Calculated properties

amorphous Si3N4 with 4.3×10¹⁴ cm⁻² NH2 and 4.3×10¹⁴ cm⁻² NH, reaction [C6H4N3]* + Ru(EtCp)2 → EtCp* + [C6H4N3]Ru(EtCp) (Ru(EtCp)2 = bis(ethylcyclopentadienyl)ruthenium) at a full inhibitor layer of benzotriazole (bound by benzotriazole + NH2* → C6H4N3* + NH3; 3.4 per nm²), less one molecule per cell,, surface cell area 1.16 nm² / rev-vdW-DF2//r2SCAN+rVV10 (remark: not checked against measurements; from a constrained structure, not a true saddle; its edge-sharing tetrahedra may be unusually reactive; one patch of a glass that a learned potential made; the slab has a lower form) / apparent activation energy relative to the separated reactants: 4.42 eV / activation barrier from the adsorbed state: 5.36 eV
hydrogenated a-SiC containing 42 atom % H (Si40C44H60 supercell), reaction Si-Si + HF → Si-F + H-Si of one molecule with one Si-Si bond, at one 2.49 Å bond picked for a low product, with the attacked Si bonded to 1 H, 2 C and 1 Si, and the leaving Si to 3 C and 1 Si at angles of 98°, 107° and 135° to the bond / rev-vdW-DF2 on r2SCAN+rVV10 geometries (remark: barely checked against measurements; the glass is a bond-switching model; probably about 0.2 eV too low, to judge by coupled cluster on molecules) / E_TS (vs. free gas + empty glass): 1.61 eV / transition-state energy above the molecule's lowest state beside the bond: 1.88 eV
amorphous HfO2 with 6.7×10¹⁴ OH/cm², reaction [I]* + Hf(NMe2)4 → NMe2* + [I]Hf(NMe2)3 (Hf(NMe2)4 = tetrakis(dimethylamido)hafnium) at a full inhibitor layer of iodoethane (bound by EtI → C2H5* + I*; 1.7 per nm²), surface cell area 1.19 nm² / rev-vdW-DF2//r2SCAN+rVV10 (remark: not checked against measurements; from a constrained structure, not a true saddle; one patch of a glass that a learned potential made; the constraint may raise the top) / apparent activation energy relative to the separated reactants: -0.24 eV
amorphous SiO2 with 4.1×10¹⁴ OH/cm², reaction O-H* + Hf(NMe2)4 → O-Hf(NMe2)3* + HNMe2 (Hf(NMe2)4 = tetrakis(dimethylamido)hafnium) at a full inhibitor layer of trimethoxy(phenyl)silane (bound by SiPh(OMe)3 + H* → SiC8H11O2* + CH4O; 2.1 per nm²), surface cell area 1.45 nm² / rev-vdW-DF2//r2SCAN+rVV10 (remark: not checked against measurements; one patch of a glass that a learned potential made; the slab has a lower form; the top may be a constrained point on the way into the layer) / apparent activation energy relative to the separated reactants: 0.10 eV / activation barrier from the adsorbed state: 0.89 eV
bare ruthenium(0001), reaction Ru(chd)(CO)3 → C9H7O3Ru* + H* (by C-H scission; Ru(chd)(CO)3 = tricarbonyl(1,3-cyclohexadiene)ruthenium) at a full inhibitor layer of pyridine (bound by pyridine → pyridine*; 2.5 per nm²), surface cell area 1.57 nm² / optB88-vdW//r2SCAN+rVV10 (remark: not checked against measurements; the inhibitors move aside, over an unknown barrier) / apparent activation energy relative to the separated reactants: 0.97 eV / activation barrier from the adsorbed state: 1.76 eV / ΔE‡ shift of the TS level by the inhibitor (inhibited − uninhibited, best site on each): 3.11 eV
amorphous Al2O3 with 7.2 OH per nm², reaction O-H* + Mo(NMe2)4 → O-Mo(NMe2)3* + HNMe2 (Mo(NMe2)4 = tetrakis(dimethylamido)molybdenum), 1.11 nm² cell / ωB97M-V//r2SCAN+rVV10 (remark: r2SCAN+rVV10 missed its lab check on barriers; a lower path may exist; a structure isn't fully relaxed; one patch of a glass that a learned potential made; the slab has a lower form) / apparent activation energy relative to the separated reactants: -1.13 eV
clean TiN(100), reaction Mo(PhEt)2 → Mo(PhEt)* + PhEt* (Mo(PhEt)2 = bis(ethylbenzene)molybdenum), surface cell area 1.16 nm² / RPBE//r2SCAN+rVV10 (remark: r2SCAN+rVV10 missed its lab check on barriers; a structure isn't fully relaxed; from a constrained structure, not a true saddle) / apparent activation energy relative to the separated reactants: 1.81 eV
hydroxylated monoclinic ZrO2(-111), with 4.5 bridging OH per nm², reaction O-[C3H9Si]* + Zr(NMe2)4 → O-Zr(NMe2)3* + [C3H9Si]NMe2 (Zr(NMe2)4 = tetrakis(dimethylamido)zirconium) at a full inhibitor layer of (dimethylamino)trimethylsilane (bound by SiMe3(NMe2) + H* → SiC3H9* + C2H7N; 3.0 per nm²), less one molecule per cell,, 1.33 nm² cell / r2SCAN+rVV10 (remark: not checked against measurements; the top may be a constrained point on the way into the layer) / apparent activation energy relative to the separated reactants: 0.28 eV